First-principles data

At the optB86b-vdW on r2SCAN geometries level, Li solute in cubic HfN (Fm-3m, No. 225) (Δμ_i ≤ 0 and vacancy E_f ≥ 0 as the only bounds on the rich limits, no limits from other compounds) (remark: the same calculation in r2SCAN missed its lab check) shows an activation energy for Hf-vacancy-mediated diffusion at equilibrium under Hf-rich conditions, referenced to the most stable site of 5.33 eV and a Q (V_Hf mechanism, equilibrium, N-rich, from the most stable site) of 3.67 eV.

At the DFT (r2SCAN) level, Ru solute in hexagonal HfB2 (P6/mmm, No. 191) (Δμ_i ≤ 0 and vacancy E_f ≥ 0 as the only bounds on the rich limits, no limits from other compounds) (remark: this method missed its lab check; may not be converged with the cell's size; this route is in doubt) shows an activation energy for Hf-vacancy-mediated diffusion at equilibrium under Hf-rich conditions, referenced to the most stable site of 9.60 eV and a Q (V_Hf mechanism, equilibrium, B-rich, from the most stable site) of 6.22 eV.